At the PET-OMat-S (machine-learned potential) level, LiScSe₂ in P3m1, #156 shows a volume of 23 Å^3/atom. At the rVV10 level, PbWSSe3 in Pm shows a D(E) averaged from about 0.2 eV below to about 0.2 eV above EF of 0.265 states/eV per atom. According to PBEsol, Ta₄VTi₅ in P4/mmm, #123 has a calculated Eg of 0.0 eV. At the PET-OMAD-S (machine-learned potential) level, AlAgF₆ in R3̄, #148 ([0001] axis strained uniaxially by -2%) shows a volume of 12 Å^3/atom. At the HSE06@PBE level, InAl₃N₄ in Pm, #6 shows a calculated minimum direct band gap of 3.328 eV. According to HSE06, Ti₆In₂O in Fm3̄m, #225 (remark: doubtful: it includes the strain energy of another functional's geometry) has an enthalpy of formation of -0.8 eV/atom. At the r2SCAN level, MgTiCl₆ in R3̄, #148 shows a GH of 22.65 GPa, a Young's modulus E in the Hill approximation of 53.61 GPa, an elastic stiffness constant C11 of 51.21 GPa, an elastic stiffness constant C12 of 6.29 GPa and an elastic stiffness constant C13 of 19.25 GPa. According to GLLB-SC, BiTeF in P6₃mc, #186 has a calculated Eg of 1.8 eV. According to PBEsol, CdSiSbAs in I2₁2₁2₁, #24 has an enthalpy of formation of 0.0 eV/atom. At the PET-OMat-S (machine-learned potential) level, IrNi3SiGe in P-6m2 shows a min. optical phonon freq. at Γ (imag. as negative) of 37.64 cm⁻¹. At the r2SCAN level, Pd₈Zn₂Bi in C2/m, #12 shows a ρ of 11.56 g/cm³, a mean nearest-neighbor separation of 2.619 Å, a cell length a of 13.98 Å, a b-axis length of 4.085 Å, a c-axis lattice parameter of 6.267 Å and a lattice angle β of the conventional cell of 107.0 degrees. According to PBEsol, Cr₃Os in Pm3̄n, #223 has an enthalpy of formation of 0.0 eV/atom.